Q: What does optB88-vdW//rev-vdW-DF2 give for RhI₃ on Al/Rh-terminated RhAl(110) (remark: the same calculation in rev-vdW-DF2 missed its lab check; some starts fell apart, so it may be short-lived)?
A: The ΔE_ads (negative for stable adsorption) is -6.05 eV and the formation energy, ΔE_form, using solid Rh, HI gas and H₂ gas as references is -5.16 eV.

Task: estimate the r²SCAN+rVV10 result for N₂O adsorbate on the (101) surface of α-cristobalite SiO₂ bearing 2.4 Me3SiO– and 2.4 OH groups per nm² (undissociated, 0.61 molecules/nm²) (remark: not checked against measurements; one of several forms of this termination; at best metastable, as a reacted form is lower in r2SCAN+rVV10).
Answer: binding energy to the surface (negative if bound) -0.37 eV

Q: What does rev-vdW-DF2//r²SCAN+rVV10 give for NbCl₅ adsorbed on H-terminated Si(100)-(2×1) with one H per dimer atom (undissociated, 0.85 molecules/nm²) (remark: not checked against measurements)?
A: The binding energy to the surface (negative if bound) is -0.70 eV.

Q: What does r²SCAN+rVV10//rev-vdW-DF2 give for O₂ adsorbed on the O-precovered (7.3 nm⁻²), Si-terminated (112) surface of tetragonal MoSi₂ (slab cell with a surface area of 1.24 nm²) (remark: the same calculation in rev-vdW-DF2 missed its lab check on clean surfaces; the surface itself rearranges; the layer rearranges into a lower form than its reference; an adsorbed state may be short-lived; it may split as it lands; the layer has a lower arrangement that the search missed; may include a further rebuilding of the surface)?
A: The ΔE_ads (negative for stable adsorption) is -3.79 eV.